{"compound": "cubic In5O8Zn", "space_group": "No. 216", "method": "r2SCAN", "G [GPa]": 51, "modulus of elasticity in tension [GPa]": 138}
{"compound": "monoclinic sodium zinc orthosilicate (Na2ZnSiO4)", "space_group": "No. 7", "method": "AMSET (on r2SCAN's bands)", "electron drift mobility in the photodiode [cm² V⁻¹ s⁻¹]": 45.5, "mobility μ_p of holes in the photodiode material [cm² V⁻¹ s⁻¹]": 1.3}
{"compound": "wurtsalt N2ZnZr", "method": "rev-vdW-DF2", "magnetic moment [μ_B/atom]": 0.00}
{"compound": "trigonal AlNOZn", "space_group": "No. 156", "system": "temperature: 300", "method": "r2SCAN", "r2SCAN BTE lattice thermal conductivity along c at room temperature [W/(m·K)]": 45.79, "r2SCAN gain in phonon thermal conductivity at room temperature with all elements monoisotopic [%]": 8.5}
{"compound": "C15 Fe2Sc", "system": "(111) surface", "method": "r2SCAN", "surface energy σ [J/m²]": 2.10}
{"compound": "monoclinic HfN5Zr5", "space_group": "No. 12", "method": "r2SCAN", "ρ(300 K) [micro-ohm cm]": 39.1}
{"compound": "tetragonal HgMg2Se4Zn", "space_group": "No. 121", "method": "an optimally tuned hybrid with spin-orbit coupling", "computed E_gap [eV]": 2.67}
{"compound": "trigonal AgBr6IrK2", "space_group": "No. 164", "method": "r2SCAN+rVV10", "computed Kane parameter E_p for the transition across the lowest direct bandgap [eV]": 0.00}
{"compound": "pyrite-type N2Sn", "method": "HSE06", "computed minimum vertical gap between the valence and conduction bands [eV]": 2.66, "computed band gap including spin-orbit coupling [eV]": 2.40}
{"compound": "hexagonal Ba3Bi2N2Sr3", "space_group": "No. 194", "method": "HSE06", "computed E_gap [eV]": 1.31}
{"compound": "cubic LaRhSi", "space_group": "No. 198", "method": "r2SCAN", "logarithmic moment ω_log of the Eliashberg spectral function at the r2SCAN level [meV]": 11.9, "r2SCAN product λ⟨ω²⟩ of EPC constant and mean square phonon frequency [meV²]": 106}
{"compound": "orthorhombic Er3Pt2Si3", "space_group": "No. 63", "method": "r2SCAN", "crystal density [g/cm3]": 10.67, "energy above the lowest-energy combination of other phases [meV per atom]": 0, "electronic DOS g(E_F) [per eV per atom]": 0.25}
{"compound": "hexagonal Ba3C3IrN3", "space_group": "No. 176", "method": "r2SCAN", "B_0 [GPa]": 55}
{"compound": "cubic TaV3", "space_group": "No. 225", "system": "(110) surface", "method": "r2SCAN", "WF [eV]": 4.65}
{"compound": "orthorhombic europium thioaluminate (EuAl2S4)", "space_group": "No. 70", "system": "temperature: 300", "method": "Boltzmann equation in r2SCAN", "remark": "without scattering by spins", "lattice thermal conductivity (κ_xx + κ_yy + κ_zz)/3 at room temperature in r2SCAN [W/(m·K)]": 2.88, "lowest directional κ_L at room temperature (r2SCAN, phonon BTE) [W/(m·K)]": 1.97, "κ_ph anisotropy ratio (max/min, 300 K, r2SCAN-BTE)": 1.92}
{"compound": "cubic Nb4O12Sr3", "space_group": "No. 204", "method": "HSE06", "computed E_gap [eV]": 0.00}
{"compound": "orthorhombic N2TaTi3", "space_group": "No. 63", "method": "r2SCAN", "imaginary part of the interband dielectric function averaged over 800–2500 nm": 25.6, "spectrally averaged (700–1350 nm) volume-normalised absorption of a small nanosphere in water [μm² per μm³]": 6.1, "spectrally averaged (400–700 nm) volume-normalised absorption of a small nanosphere in water [μm² per μm³]": 14.8}
{"compound": "β-Ga2O3", "space_group": "C2/m", "method": "r2SCAN, from the elastic constants", "polycrystalline P-wave velocity V_P [km/s]": 6.98, "polycrystalline shear wave velocity v_s [km/s]": 3.66, "elastic Debye temperature [K]": 549, "expt.": "Debye temperature = 738 K"}
{"compound": "tetragonal strontium aluminum tantalate (Sr2AlTaO6)", "space_group": "No. 123", "system": "gap: own, wavelength: 589, thickness: 500", "method": "r2SCAN with independent particles and r2SCAN0's gap, where absorption reaches 1 per μm", "remark": "by direct transitions alone, 2.31 eV above the indirect gap", "threshold energy hν for an absorption coefficient of 1 per micron [eV]": 5.88}
{"compound": "hexagonal BrClFe", "space_group": "No. 186", "method": "HSE06", "computed minimum vertical gap between the valence and conduction bands [eV]": 3.66, "computed band gap including spin-orbit coupling [eV]": 3.66}
{"compound": "monoclinic Ca3O4Sr", "space_group": "No. 12", "method": "r2SCAN", "ion-clamped dielectric constant (r²SCAN)": 3.53}
{"compound": "indium(III) antimonide-I", "system": "(100) surface", "method": "r2SCAN+rVV10", "surface energy σ [J/m²]": 0.67}
{"compound": "hexagonal Bi2RuZr6", "space_group": "No. 189", "method": "Eliashberg theory (on r2SCAN's linear response, with PBEsol's spin-orbit correction)", "electronic heat capacity coefficient calculated with r2SCAN, after any correction for spin-orbit interaction [mJ/(mol K²)]": 39.99, "anisotropic Eliashberg T_c (r2SCAN, with any spin-orbit correction) [K]": 7.9, "λ_ep": 1.20, "T_c (isotropic Migdal–Eliashberg) [K]": 7.5, "relative width of the superconducting gap distribution on the Fermi surface in r2SCAN, with any spin-orbit coupling correction [%]": 53, "r2SCAN London penetration depth λ_L in the clean limit, including any SOC correction [nm]": 99}
{"compound": "trigonal PRbSe3", "space_group": "No. 152", "method": "r2SCAN+rVV10", "κ_lat along the a axis at room temperature from the phonon Boltzmann equation in r2SCAN [W/(m·K)]": 0.25, "lattice thermal cond. κ_latt ∥ b (T = 300 K, r2SCAN, Boltzmann eq.) [W/(m·K)]": 0.25, "r2SCAN BTE lattice thermal conductivity along c at room temperature [W/(m·K)]": 0.40, "cutoff MFP giving half of the total lattice thermal conductivity at room temperature by the BTE with the r2SCAN meta-GGA [nm]": 5.5, "κ_L (avg., isotopically pure, 300 K, r2SCAN-BTE) [W/(m·K)]": 0.30, "r2SCAN BTE 4ph share of heat-carrying phonon scattering at room temperature [%]": 24.1}